First-principles data

r²SCAN on HSE06 geometries predicts that a complex of a Ba-for-Hf substitution and a Ti-for-Hf substitution in monoclinic hafnium oxide [P21/c, no. 14] (charge -1, spin 1/2, about C1 symmetry, nucleus: Ba with 8 O at 2.37 to 3.14 Å, part of the defect, 4.39 Å from the atom with the most spin) (remark: this charge is never the stable one; the isotropic part lacks core polarization) has an isotropic ¹³⁷Ba hyperfine coupling a of 55.6 MHz and an anisotropic ¹³⁷Ba hyperfine parameter b (A∥ = a + 2b) of 16.1 MHz.